DFT results

Formula  Symmetry  Case  Functional  Remark  Result
imidazole adsorbed on amorphous SiO2 with 4.1 F per nm²  -  coverage 0.69 per nm², intact  r2SCAN+rVV10  not checked against measurements; distant slab atoms move, so it may depend on the cell's size; one small patch, and a learned potential made the glass; the surface is metastable, as it has a lower form  binding energy to the surface (negative if bound) -1.17 eV
a-In–Ga–Zn–O with cation ratio In:Ga:Zn = 2:1:2  -  Zn atom (bonded to 4 O; 2.49 Å from the defect) at interstitial H (charge +1; as a hydroxyl; nearest metals Zn at 2.5 Å, Zn at 2.5 Å, Zn at 2.5 Å, In at 2.6 Å and In at 2.7 Å)  HSE06 on r2SCAN geometries  such values missed their lab check; a learned potential made the glass; the structure isn't a minimum in HSE06  electric quadrupole interaction constant C_Q(⁶⁷Zn) -11.4 MHz
Si(100)-(2×1), with one H on each dimer atom  -  etch step (*Si)2Si(OH)2 + HF(g) → (*Si)SiF(OH)2 + *SiH (HF breaking the Si-Si back bond; once the site has reacted with 1 H2O), 1.18 nm² cell  transition-state theory on ωB97M-V//r2SCAN+rVV10 with a CCSD(T) cluster correction  r2SCAN+rVV10 missed its lab check on barriers  log10 of the pseudo-first-order rate constant in s⁻¹ per free site, from the gas at 1 Torr and 25 °C -19.8; log10 of the pseudo-first-order rate constant in s⁻¹ per free site, from the gas at 1 Torr and 250 °C -10.2; log10 of the pseudo-first-order rate constant in s⁻¹ per free site, from the gas at 1 Torr and 600 °C -5.1; base-10 logarithm of the forward rate constant in s⁻¹ at 25 °C, with the adsorbed state as the initial state -15.5; base-10 logarithm of the forward rate constant in s⁻¹ at 250 °C, with the adsorbed state as the initial state -3.5; base-10 logarithm of the forward rate constant in s⁻¹ at 600 °C, with the adsorbed state as the initial state 2.9
monoclinic hafnium oxide  -  Se replacing O (SeO), on the O site with 3 Hf neighbours at a mean 2.08 Å, net spin 0 μB at charge +4 and 1 μB at charge +3, in a metastable form at charge +4  DFT-r2SCAN  it has rearranged away from the named sites; one charge is never the lowest (negative U); such values missed their lab check  photoluminescence linewidth at 0 K for recombination of a conduction-band electron with the defect in charge state +4 0.55 eV
gaseous Hguan⁺  -  doublet, cation of: N,N'-diisopropyl-N'',N''-dimethylguanidine  ωB97X-D3(BJ)  -  shortest bond distance r(C–H) 1.096 Å; max. C-H bond distance 1.113 Å; d(C–C) 1.530 Å; shortest bond distance r(C–N) 1.327 Å; max. C-N bond distance 1.481 Å; bond length r(N-H) 1.009 Å
electron-impact ion-pair formation from gas-phase SiFBr2I giving SiBr2I⁺ and F⁻  -  -  B2GP-PLYP-D3(BJ)//ωB97X-D3(BJ)  not checked against measurements  thermochemical threshold E_th(0 K) 10.29 eV
C6H6 on Mo(111)  -  1.55 nm² cell  rev-vdW-DF2  not checked against measurements; a forced packing, past saturation  average binding energy per adsorbate at 3.2 per nm², with negative meaning bound -1.07 eV
one Re atom on free-standing nanoporous graphene with a pore made by removing one carbon hexagon, its 6 rim atoms replaced by O  -  where it lands  r2SCAN+rVV10  -  Re Bader charge 0.07 e; Re magnetic moment (Hirshfeld) 4.98 Bohr magnetons; spin moment of the whole cell (N↑ − N↓) 5 Bohr magnetons; shortest Re-O distance 3.62 Å
β-silicon nitride  -  silicon–nitrogen divacancy (VSi–VN), charge +1, spin 1, on the N site with 3 Si at a mean 1.73 Å, about C1 symmetry, nucleus: N with 2 Si at 1.64 Å, 3.09 Å from the atom with the most spin  DFT-HSE06  -  p-orbital spin population in the atom's PAW sphere 0.083 electrons
the 180° domain wall on (010) in polar orthorhombic (Pca21) ZrO2  -  with the tetragonal pattern reversed and the polar layers shifted by half a cell, strained across the polar axis by +1.5% along a and 0% along b  DFT-PBEsol  not checked against measurements  domain wall energy 156.4 mJ/m²; rigid-wall hopping barrier for one step, O staying in its cation tetrahedron 492.7 mJ/m²; change in polarization across the wall, with oxygen staying in its cation tetrahedron 103.1 μC cm⁻²
free pair of neutral potassium and iron atoms  -  lowest electronic state found, relative to the separate atoms  scalar-relativistic Hartree-Fock  not checked against measurements  potential energy of interaction with the atoms 0.2 Å apart 9379.2 eV; potential energy of interaction with the atoms 0.25 Å apart 5854.8 eV; potential energy of interaction with the atoms 0.3 Å apart 3807.1 eV; potential energy of interaction with the atoms 0.35 Å apart 2549.7 eV; potential energy of interaction with the atoms 0.4 Å apart 1773.5 eV; potential energy of interaction with the atoms 0.45 Å apart 1281.7 eV
outward diffusion of F at the Al-terminated θ-CuAl2(001) surface  -  the most weakly bound atom of an adsorbed layer of 9.6 F atoms/nm² (7 per cell), with the others left on the surface, from its most stable site up to 2.15 Å deep to that on the surface  rev-vdW-DF2  not checked against measurements; the layer reconstructs the surface, and other reconstructions may be lower; a whole plane shifted sideways, so it may depend on the slab's size; metastable, as a structure with a displaced host atom lies lower; only for the fall into a nearer minimum, so the whole way out may be far slower; the saddle leads to a state with a displaced host atom  attempt frequency at 300 °C 4.1e+12 s⁻¹
BH on Rh(211)  -  1.07 nm² cell  rev-vdW-DF2  lies above a mixture of thinner and denser layers in rev-vdW-DF2  mean reaction energy per adsorbate for forming the adlayer from BH3(g) and H2(g), at 15.0 nm⁻² -1.89 eV
gaseous SnCl2(NEtMe)  -  name: dichloro(ethylmethylamido)tin  binary-encounter-Bethe (BEB) theory on Hartree-Fock orbitals with an ωB97M-V threshold  not checked against measurements  total electron ionization cross section at 70 eV 19.9 Å²; total electron ionization cross section at 100 eV 19.1 Å²; total electron ionization cross section at 200 eV 14.8 Å²; total electron ionization cross section at 500 eV 8.53 Å²; total electron ionization cross section at 1000 eV 5.12 Å²
hexagonal Ti5Si3 (pentatitanium trisilicide)  P63/mcm, hexagonal  vacancy-mediated Cu diffusion, on Ti's site, paired with a vacancy of Ti  PBEsol on r2SCAN geometries  the same calculation in r2SCAN missed its lab check  E_a for diffusion at constant c_v 2.32 eV
InGaZnO4 in the amorphous state  -  Ga atom (bonded to 5 O; 3.35 Å from the defect) at interstitial H (charge +1; as a hydroxyl; nearest metals In at 2.5 Å, In at 2.7 Å, Ga at 2.7 Å, Ga at 2.9 Å and In at 3.1 Å)  DFT-r2SCAN  such values missed their lab check; a learned potential made the glass  ⁷¹Ga C_Q 20.4 MHz; quadrupole asymmetry parameter η 0.33